Simulation summary

[r2SCAN meta-GGA] TiV2C2 [R-3m]: ΔEf = -0.74 eV per atom
[r2SCAN meta-GGA] Y3PdSi2 [Pnma, #62]: ΔEf = -0.90 eV per atom
[r2SCAN meta-GGA] FeNiSi [P6_3/mmc, #194]: ΔEf = -0.34 eV per atom
[r2SCAN meta-GGA] ScAuAl2 [P4/mmm, #123]: ΔEf = -0.59 eV per atom